| Crystal | Symmetry | System | Functional | Result | experiment |
|---|---|---|---|---|---|
| MnTlSr3O6 | C2/c, No. 15 | - | r²SCAN | maximum local spin moment 3.700 Bohr magnetons | - |
| AgNi | R-3m, No. 166 | - | RPBE | mean Fermi speed 3.248 10⁵ m/s; maximum local spin moment 0.288 Bohr magnetons | - |
| Mg3Na2Te4 | P-43m, No. 215 | - | AM05 | bulk elastic modulus 24 GPa | - |
| Nb4AsP3 | Pmm2 | - | r²SCAN | average DOS within approximately ±0.2 eV of the Fermi level 0.127 states/eV per atom | - |
| HgVAl4Se8 | F-43m | - | PBEsol | volume per atom 22.1 Å³/atom | - |
| ordered WSe0.25S1.75 | R3m, No. 160 | +0.5% biaxial strain in the (0001) plane | GFN1-xTB (tight binding) | volume per atom 17.2 Å³/atom | - |
| CaAl2Si2-type Cd2BaAs2 | P-3m1, No. 164 | - | PBE+D4 | volume per atom 27.7 Å³/atom | - |
| LiCuS | P63/mmc | - | GW (G₀W₀@PBE) | theoretical band gap 1.30 eV | LiCuS (phase not stated): optical gap 2.5 eV (assuming forbidden direct transition, sputtered film, optical transmission and reflection) |